Computed values

Within r²SCAN, SnSi$_5$C$_6$ (P3m1) is found to have a theoretical largest E$_g$ near the Fermi energy of 1.076 eV and a theoretical electronic gap between occupied and empty levels of 1.076 eV.